We ran LAK on r2SCAN geometries on an H atom (neighbours Ga at 1.60 Å (which has 3 O), Zn at 2.04 Å (5 O), Zn at 2.11 Å (4 O); nearest O at 2.48 and 2.58 Å; H at 2.25 Å) at an O vacancy holding two H (charge 0; as two H on metals; the missing O was bonded to 1 Ga and 3 Zn; nearest metals Ga at 1.8 Å, Zn at 2.0 Å, Zn at 2.2 Å, Zn at 2.2 Å and Ga at 3.0 Å) in amorphous InGaZnO_x (In/Ga/Zn molar ratio 1/3/2) (remark: such values missed their lab check, which had only other elements; a learned potential made the glass) and found that its C_Q(²H) is 0.064 MHz and its electric field gradient asymmetry parameter is 0.45. We ran r2SCAN on an H atom (neighbours In at 1.75 Å (which has 5 O), In at 2.26 Å (5 O); nearest O at 2.33 and 2.45 Å) at interstitial H (charge -1; as H on metal; nearest metals In at 1.8 Å, In at 2.3 Å, In at 2.5 Å, In at 2.5 Å and In at 3.2 Å) in amorphous In2O3 (remark: such values missed their lab check, which had only other elements; a learned potential made the glass; usually not the lowest form at this charge) and found that its C_Q(²H) is 0.060 MHz and its electric field gradient asymmetry parameter is 0.02. When an H atom (neighbours In at 1.70 Å (which has 3 O); nearest O at 2.77 and 2.80 Å) at interstitial H (charge -1; as H on metal; nearest metals In at 1.7 Å, Zn at 2.5 Å, Ga at 2.7 Å, Ga at 2.7 Å and Ga at 3.6 Å) in amorphous InGaZnO4 generated with a cooling rate of 3 K/ps is calculated with r2SCAN (remark: such values missed their lab check, which had only other elements; a learned potential made the glass; usually not the lowest form at this charge; includes a lasting rearrangement of the glass), the C_Q(²H) is 0.069 MHz and the electric field gradient asymmetry parameter is 0.02. When an H atom (of a hydroxyl; nearest O at 0.973 and 2.15 Å; its O has Zn at 1.98 Å (which has 5 O), In at 2.23 Å (5 O), In at 2.38 Å (6 O)) at interstitial H (charge -1; as a hydroxyl; nearest metals Zn at 2.4 Å, In at 2.6 Å, In at 2.6 Å, In at 3.0 Å and In at 3.0 Å) in amorphous InGaZnO_x (In/Ga/Zn molar ratio 4/2/3) is calculated with HSE06 on r2SCAN geometries (remark: such values missed their lab check, which had only other elements; a learned potential made the glass; it may ionize in a larger cell; metals trap two of the electrons, and in HSE06 such forms are almost never as stable as charge +1; includes a lasting rearrangement of the glass), the C_Q(²H) is 0.281 MHz and the electric field gradient asymmetry parameter is 0.07. We ran LAK on r2SCAN geometries on an H atom (neighbours Zn at 1.59 Å (which has 3 O), Zn at 1.68 Å (4 O); nearest O at 2.30 and 2.51 Å) at an O vacancy holding one H (charge -1; as H on metal; the missing O was bonded to 2 In and 2 Zn; nearest metals In at 1.6 Å, In at 1.9 Å, In at 2.5 Å, Zn at 2.5 Å and Zn at 2.8 Å) in amorphous InGaZnO_x (In/Ga/Zn molar ratio 5/1/6) (remark: such values missed their lab check, which had only other elements; a learned potential made the glass; it may ionize in a larger cell; metals trap two of the electrons, and in HSE06 such forms are almost never as stable as charge +1; includes a lasting rearrangement of the glass) and found that its C_Q(²H) is 0.071 MHz and its electric field gradient asymmetry parameter is 0.41. We ran r2SCAN on an H atom (neighbours Ga at 1.68 Å (which has 4 O), Ga at 1.71 Å (3 O); nearest O at 2.50 and 2.69 Å) at an O vacancy holding one H (charge -1; as H on metal; the missing O was bonded to 3 Ga; nearest metals Ga at 1.8 Å, Ga at 1.9 Å, Ga at 2.2 Å, Ga at 3.3 Å and Ga at 3.9 Å) in amorphous indium-gallium oxide (1:5 In:Ga) (remark: such values missed their lab check, which had only other elements; a learned potential made the glass; metals trap two of the electrons, and in HSE06 such forms are almost never as stable as charge +1) and found that its C_Q(²H) is 0.075 MHz and its electric field gradient asymmetry parameter is 0.36. We ran r2SCAN on an H atom (neighbours Zn at 1.62 Å (which has 3 O), In at 2.13 Å (5 O), In at 2.23 Å (5 O); nearest O at 2.49 and 2.62 Å) at an O vacancy holding one H (charge +1; as H on metal; the missing O was bonded to 3 In and 1 Zn; nearest metals Zn at 1.8 Å, In at 2.1 Å, In at 2.3 Å, In at 2.6 Å and In at 3.4 Å) in amorphous indium-zinc oxide (2:1 In:Zn) (remark: such values missed their lab check, which had only other elements; a learned potential made the glass) and found that its C_Q(²H) is 0.058 MHz and its electric field gradient asymmetry parameter is 0.45. When an H atom (neighbours In at 1.82 Å (which has 4 O), In at 1.98 Å (4 O); nearest O at 2.58 and 2.65 Å) at an O vacancy holding one H (charge -1; as H on metal; the missing O was bonded to 3 In; nearest metals In at 2.1 Å, In at 2.2 Å, In at 2.3 Å, In at 2.6 Å and In at 3.6 Å) in amorphous InGaZnO_x (In/Ga/Zn molar ratio 10/1/1) is calculated with LAK on r2SCAN geometries (remark: such values missed their lab check, which had only other elements; a learned potential made the glass; it may ionize in a larger cell; metals trap two of the electrons, and in HSE06 such forms are almost never as stable as charge +1), the C_Q(²H) is 0.050 MHz and the electric field gradient asymmetry parameter is 0.56. When an H atom (neighbours Zn at 1.71 Å (which has 3 O), In at 1.80 Å (5 O); nearest O at 2.51 and 2.54 Å; H at 2.09 Å) at an O vacancy holding two H (charge 0; as two H on metals; the missing O was bonded to 3 In and 1 Zn; nearest metals In at 2.1 Å, Zn at 2.1 Å, In at 2.2 Å, In at 2.6 Å and Zn at 2.9 Å) in amorphous indium-zinc oxide (1:3 In:Zn) is calculated with HSE06 on r2SCAN geometries (remark: such values missed their lab check, which had only other elements; a learned potential made the glass), the C_Q(²H) is 0.073 MHz and the electric field gradient asymmetry parameter is 0.25. When an H atom (of a hydroxyl; nearest O at 0.973 and 2.34 Å; its O has Zn at 2.06 Å (which has 4 O), Zn at 2.21 Å (4 O), Zn at 2.30 Å (5 O)) at interstitial H (charge +1; as a hydroxyl; nearest metals Zn at 2.5 Å, Zn at 2.5 Å, Zn at 2.7 Å, Zn at 2.9 Å and Zn at 3.2 Å) in amorphous gallium-zinc oxide (1:2 Ga:Zn) is calculated with HSE06 on r2SCAN geometries (remark: such values missed their lab check, which had only other elements; a learned potential made the glass; includes a lasting rearrangement of the glass), the C_Q(²H) is 0.284 MHz and the electric field gradient asymmetry parameter is 0.03. When an H atom (neighbours In at 1.82 Å (which has 4 O), In at 2.10 Å (5 O); nearest O at 2.67 and 2.69 Å) at an O vacancy holding two H (charge 0; as two H on metals; the missing O was bonded to 3 In and 1 Zn; nearest metals In at 2.1 Å, In at 2.1 Å, In at 2.1 Å, In at 3.3 Å and In at 3.8 Å) in amorphous InGaZnO_x (In/Ga/Zn molar ratio 4/1/1) is calculated with HSE06 on r2SCAN geometries (remark: such values missed their lab check, which had only other elements; a learned potential made the glass; includes a lasting rearrangement of the glass), the C_Q(²H) is 0.041 MHz and the electric field gradient asymmetry parameter is 0.59. When an H atom (neighbours Zn at 1.65 Å (which has 3 O), Zn at 1.72 Å (3 O); nearest O at 2.82 and 2.86 Å) at an O vacancy holding one H (charge +1; as H on metal; the missing O was bonded to 1 In, 1 Ga and 2 Zn; nearest metals Zn at 2.0 Å, Zn at 2.0 Å, In at 2.5 Å, Ga at 2.9 Å and Ga at 3.2 Å) in amorphous In-Ga-Zn oxide (In:Ga:Zn = 3:1:2) is calculated with r2SCAN (remark: such values missed their lab check, which had only other elements; a learned potential made the glass), the C_Q(²H) is 0.046 MHz and the electric field gradient asymmetry parameter is 0.80. When an H atom (neighbours Zn at 1.62 Å (which has 3 O), In at 2.05 Å (4 O); nearest O at 2.63 and 2.83 Å) at an O vacancy holding one H (charge -1; as H on metal; the missing O was bonded to 2 In, 1 Ga and 1 Zn; nearest metals In at 2.1 Å, Zn at 2.1 Å, Ga at 2.1 Å, In at 2.2 Å and Zn at 3.3 Å) in amorphous In-Ga-Zn oxide (In:Ga:Zn = 2:1:3) is calculated with HSE06 on r2SCAN geometries (remark: such values missed their lab check, which had only other elements; a learned potential made the glass; metals trap two of the electrons, and in HSE06 such forms are almost never as stable as charge +1; includes a lasting rearrangement of the glass), the C_Q(²H) is 0.068 MHz and the electric field gradient asymmetry parameter is 0.22. When an H atom (neighbours Ga at 1.66 Å (which has 3 O), Zn at 1.72 Å (3 O); nearest O at 2.72 and 2.77 Å) at an O vacancy holding one H (charge +1; as H on metal; the missing O was bonded to 1 In, 1 Ga and 1 Zn; nearest metals Ga at 1.6 Å, Zn at 2.0 Å, In at 2.4 Å, Zn at 3.5 Å and Zn at 3.7 Å) in amorphous InGaZnO_x (In/Ga/Zn molar ratio 2/1/2) is calculated with r2SCAN (remark: such values missed their lab check, which had only other elements; a learned potential made the glass), the C_Q(²H) is 0.068 MHz and the electric field gradient asymmetry parameter is 0.32. We ran r2SCAN on an H atom (of a hydroxyl; nearest O at 0.987 and 1.81 Å; its O has Zn at 2.07 Å (which has 4 O), In at 2.19 Å (6 O), In at 2.29 Å (6 O)) at interstitial H (charge -1; as a hydroxyl; nearest metals Zn at 2.4 Å, Zn at 2.4 Å, In at 2.7 Å, In at 2.7 Å and Ga at 2.7 Å) in amorphous InGaZnO_x (In/Ga/Zn molar ratio 5/1/3) (remark: such values missed their lab check, which had only other elements; a learned potential made the glass; it may ionize in a larger cell; metals trap two of the electrons, and in HSE06 such forms are almost never as stable as charge +1) and found that its C_Q(²H) is 0.228 MHz and its electric field gradient asymmetry parameter is 0.06. We ran HSE06 on r2SCAN geometries on an H atom (neighbours Zn at 1.76 Å (which has 3 O), In at 1.91 Å (5 O), In at 2.01 Å (5 O); nearest O at 2.49 and 2.57 Å) at an O vacancy holding one H (charge -1; as H on metal; the missing O was bonded to 2 In and 1 Zn; nearest metals In at 1.6 Å, In at 2.1 Å, In at 2.2 Å, Zn at 2.6 Å and Zn at 3.1 Å) in amorphous InGaZnO_x (In/Ga/Zn molar ratio 3/1/1) (remark: such values missed their lab check, which had only other elements; a learned potential made the glass; it may ionize in a larger cell; metals trap two of the electrons, and in HSE06 such forms are almost never as stable as charge +1) and found that its C_Q(²H) is -0.050 MHz and its electric field gradient asymmetry parameter is 0.10. When an H atom (neighbours Zn at 1.72 Å (which has 3 O), Zn at 1.75 Å (3 O), Zn at 2.00 Å (2 O); nearest O at 2.49 and 2.79 Å) at an O vacancy holding one H (charge -1; as H on metal; the missing O was bonded to 4 Zn; nearest metals Zn at 1.4 Å, Zn at 1.6 Å, Zn at 1.8 Å, Zn at 2.2 Å and Zn at 3.6 Å) in amorphous gallium-zinc oxide (1:5 Ga:Zn) is calculated with r2SCAN (remark: such values missed their lab check, which had only other elements; a learned potential made the glass; metals trap two of the electrons, and in HSE06 such forms are almost never as stable as charge +1), the C_Q(²H) is -0.038 MHz and the electric field gradient asymmetry parameter is 0.14. When an H atom (neighbours Zn at 1.63 Å (which has 3 O), Zn at 1.78 Å (2 O); nearest O at 2.78 and 2.92 Å) at an O vacancy holding one H (charge -1; as H on metal; the missing O was bonded to 4 Zn; nearest metals Zn at 1.8 Å, Zn at 1.9 Å, Zn at 2.2 Å, Zn at 2.8 Å and Zn at 3.4 Å) in amorphous In-Zn oxide (In:Zn = 1:5) is calculated with LAK on r2SCAN geometries (remark: such values missed their lab check, which had only other elements; a learned potential made the glass; it may ionize in a larger cell; metals trap two of the electrons, and in HSE06 such forms are almost never as stable as charge +1), the C_Q(²H) is 0.068 MHz and the electric field gradient asymmetry parameter is 0.26. We ran LAK on r2SCAN geometries on an H atom (neighbours Zn at 1.61 Å (which has 3 O), Zn at 1.76 Å (3 O); nearest O at 2.76 and 2.77 Å) at an O vacancy holding one H (charge +1; as H on metal; the missing O was bonded to 1 In and 3 Zn; nearest metals Zn at 1.6 Å, Zn at 2.3 Å, In at 2.3 Å, Zn at 2.9 Å and Zn at 3.6 Å) in amorphous In-Zn oxide (In:Zn = 1:2) (remark: such values missed their lab check, which had only other elements; a learned potential made the glass; includes a lasting rearrangement of the glass; the sign means little, as η is near 1) and found that its C_Q(²H) is 0.049 MHz and its electric field gradient asymmetry parameter is 0.99. When an H atom (of a hydroxyl; nearest O at 0.997 and 1.69 Å; its O has Ga at 1.83 Å (which has 4 O), Zn at 2.03 Å (4 O)) at interstitial H (charge -1; as a hydroxyl; nearest metals Zn at 2.3 Å, Ga at 2.3 Å, Ga at 2.5 Å, Ga at 3.2 Å and Zn at 3.3 Å) in amorphous gallium-zinc oxide (1:1 Ga:Zn) is calculated with LAK on r2SCAN geometries (remark: such values missed their lab check, which had only other elements; a learned potential made the glass; it may ionize in a larger cell; metals trap two of the electrons, and in HSE06 such forms are almost never as stable as charge +1; includes a lasting rearrangement of the glass), the C_Q(²H) is 0.196 MHz and the electric field gradient asymmetry parameter is 0.17. When an H atom (neighbours Ga at 1.52 Å (which has 4 O); nearest O at 2.38 and 2.53 Å) at an O vacancy holding two H (charge 0; as two H on metals; the missing O was bonded to 3 Ga; nearest metals Ga at 1.8 Å, Ga at 1.8 Å, Ga at 2.5 Å, Ga at 3.1 Å and Ga at 3.5 Å) in a-Ga2O3 is calculated with HSE06 on r2SCAN geometries (remark: such values missed their lab check, which had only other elements; a learned potential made the glass), the C_Q(²H) is 0.084 MHz and the electric field gradient asymmetry parameter is 0.06.